| Compound | System | Functional | Remark | Result |
|---|---|---|---|---|
| bare Ru(0001) slab | reaction Ru(tmm)(CO)3 → C7H5O3Ru* + H* (by C-H scission; Ru(tmm)(CO)3 = tricarbonyl(trimethylenemethane)ruthenium) at a full inhibitor layer of butyl(dimethylamino)dimethylsilane (bound by SiMe2(nBu)(NMe2) → SiC8H20N* + ½ H2; 1.9 per nm²), cell footprint 1.57 nm², gas pressure set to 10 Pa | transition-state theory on optB88-vdW//r²SCAN+rVV10 | not checked against measurements; a higher saddle may lie on the way; from a constrained structure, not a true saddle; the inhibitors move aside, over an unknown barrier; the rate leaves out the wait in a deeper state, so may be far too fast; the top may be a constrained point on the way into the layer; with estimated vibrations | base-10 logarithm of the unimolecular rate constant from the adsorbed state in s⁻¹ at 250 °C 9.1 |
| OH-terminated amorphous SiO2 (4.1 OH nm⁻²) | reaction O-[C5H10F3Si]* + MoO2Cl2 → O-MoOCl2(O[C5H10F3Si])* at a full inhibitor layer of (dimethylamino)dimethyl(3,3,3-trifluoropropyl)silane (bound by SiMe2(C2H4CF3)(NMe2) + H* → SiC5H10F3* + C2H7N; 2.1 per nm²), less one molecule per cell,, cell footprint 1.45 nm², gas pressure set to 10 Pa | transition-state theory on rev-vdW-DF2//r²SCAN+rVV10 | not checked against measurements; one patch of a glass that a learned potential made; the slab has a lower form; with estimated vibrations | base-10 logarithm of the unimolecular rate constant from the adsorbed state in s⁻¹ at 400 °C 0.4 |
| amorphous Si3N4 with 4.3 F and 4.3 NH per nm² | reaction Hf(MeCp)2Me(OMe) → Hf(MeCp)2(OMe)* + Me* (opening one of the surface's Si-N bonds; Hf(MeCp)2Me(OMe) = methoxo(methyl)bis(methylcyclopentadienyl)hafnium), 1.16 nm² cell, gas at 10 Pa | transition-state theory on rev-vdW-DF2//r²SCAN+rVV10 | this method missed its lab check on sticking probabilities; its edge-sharing tetrahedra may be unusually reactive; one patch of a glass that a learned potential made; the saddle may be that of another motion; the slab has a lower form; with estimated vibrations | base-10 logarithm of the unimolecular rate constant from the adsorbed state in s⁻¹ at 250 °C -1.0 |
| OH-terminated amorphous HfO2 (6.7 OH nm⁻²) | reaction O-H* + MoCp2H2 → O-MoH2(C5H5)* + CpH (MoCp2H2 = bis(cyclopentadienyl)dihydridomolybdenum), cell footprint 1.19 nm², gas pressure set to 10 Pa | transition-state theory on ωB97M-V//r²SCAN+rVV10 | r2SCAN+rVV10 missed its lab check on sticking probabilities; one patch of a glass that a learned potential made | base-10 logarithm of the unimolecular rate constant from the adsorbed state in s⁻¹ at 250 °C -11.5 |
| dimerized Ge(100)-(2×1) surface saturated with one H atom per dimer atom | reaction MoCl5 → MoCl4* + Cl*, cell footprint 1.28 nm², gas pressure set to 10 Pa | transition-state theory on optB88-vdW//r²SCAN+rVV10 | r2SCAN+rVV10 missed its lab check on sticking probabilities; a lower path may exist; an electron probably moves on adsorption; with estimated vibrations | base-10 logarithm of the unimolecular rate constant from the adsorbed state in s⁻¹ at 250 °C 2.7 |
| bare Cu(111) slab | reaction [CH3O3S]* + Ru(tmm)(CO)3 → [CH3O3S]Ru(tmm)(CO)2* + CO (Ru(tmm)(CO)3 = tricarbonyl(trimethylenemethane)ruthenium) at a full inhibitor layer of methanesulfonic acid (bound by MeSO3H → CH3SO3* + ½ H2; 5.4 per nm²), less one molecule per cell,, cell footprint 1.48 nm², gas pressure set to 10 Pa | transition-state theory on optB88-vdW//r²SCAN+rVV10 | not checked against measurements; the reference layer relaxed to a lower form; with estimated vibrations | base-10 logarithm of the unimolecular rate constant from the adsorbed state in s⁻¹ at 250 °C -3.8; activation energy from the local Arrhenius slope for gaseous product desorption at 250 °C 0.35 eV; 250 °C desorption rate constant of the gaseous product, as log10(k/s⁻¹) 11.1; log10 of the reaction probability per impingement at T = 250 °C -15.2 |
| bare W(110) slab | reaction [C4H9S]* + MoO2Br2 → Br* + [C4H9S]MoO2Br at a full inhibitor layer of butanethiol (bound by BuSH → C4H9S* + ½ H2; 6.1 per nm²), cell footprint 1.48 nm², gas pressure set to 10 Pa | transition-state theory on optB88-vdW//r²SCAN+rVV10 | not checked against measurements; from a constrained structure, not a true saddle; the adsorbed precursor is ionized, so this holds only at about one per cell; the top may be a constrained point on the way into the layer; with estimated vibrations | base-10 logarithm of the unimolecular rate constant from the adsorbed state in s⁻¹ at 400 °C -12.8 |
| bare Rh(111) slab | reaction HfCl4 → HfCl3* + Cl* at a full inhibitor layer of (dimethylamino)trimethylsilane (bound by SiMe3(NMe2) → SiC5H14N* + ½ H2; 2.0 per nm²), cell footprint 0.99 nm², gas pressure set to 10 Pa | transition-state theory on optB88-vdW//r²SCAN+rVV10 | not checked against measurements; from a constrained structure, not a true saddle; its electronic state is in doubt; r2SCAN+rVV10's magnetism here may be an artefact; the inhibitors move aside, over an unknown barrier; the rate leaves out the wait in a deeper state, so may be far too fast; the top may be a constrained point on the way into the layer; with estimated vibrations | base-10 logarithm of the unimolecular rate constant from the adsorbed state in s⁻¹ at 250 °C 4.9 |
| hydroxylated wurtzite ZnO(0001), with 5.6 bridging OH per nm² | reaction O-H* + Hf(NMe2)4 → O-Hf(NMe2)3* + HNMe2 (Hf(NMe2)4 = tetrakis(dimethylamido)hafnium) at a full inhibitor layer of (dimethylamino)trimethylsilane (bound by SiMe3(NMe2) + H* → SiC3H9* + C2H7N; 2.8 per nm²), 1.44 nm² cell, gas at 10 Pa | transition-state theory on optB88-vdW//r²SCAN+rVV10 | not checked against measurements; the polar slab has an unscreened field; with estimated vibrations | base-10 logarithm of the unimolecular rate constant from the adsorbed state in s⁻¹ at 250 °C -22.8 |
| H-covered Si0.5Ge0.5(100)-(2×1) in which both atoms of every dimer carry one H each | reaction Si-H* + B2H6 → Si-B2H5* + H2, cell footprint 1.22 nm², gas pressure set to 10 Pa | transition-state theory on ωB97M-V//r²SCAN+rVV10 | r2SCAN+rVV10 missed its lab check on sticking probabilities; an approximate top, which may be no true saddle; one random arrangement of the alloy; with estimated vibrations | base-10 logarithm of the unimolecular rate constant from the adsorbed state in s⁻¹ at 250 °C -6.0 |
| bare Mo(110) | reaction Ru(tmm)(CO)3 → Ru(tmm)(CO)2* + CO* (Ru(tmm)(CO)3 = tricarbonyl(trimethylenemethane)ruthenium) at a full inhibitor layer of acetic acid (bound by AcOH → C2H3O* + O* + ½ H2; 3.9 per nm²), less one molecule per cell,, 1.54 nm² cell, gas at 10 Pa | transition-state theory on r²SCAN+rVV10 | not checked against measurements; from a constrained structure, not a true saddle; the inhibitors move aside, over an unknown barrier; the top is only an upper limit; the top may be a constrained point on the way into the layer; with estimated vibrations | base-10 logarithm of the unimolecular rate constant from the adsorbed state in s⁻¹ at 250 °C -0.6 |
| TiN(111) capped with a complete NH layer in place of the next N layer | reaction N-H* + HfCp(NMe2)3 → N-Hf(NMe2)3* + CpH (HfCp(NMe2)3 = (cyclopentadienyl)tris(dimethylamido)hafnium), cell footprint 0.93 nm², gas pressure set to 10 Pa | transition-state theory on optB88-vdW//r²SCAN+rVV10 | r2SCAN+rVV10 missed its lab check on sticking probabilities; crowded by its periodic images; with estimated vibrations | base-10 logarithm of the unimolecular rate constant from the adsorbed state in s⁻¹ at 250 °C -10.6 |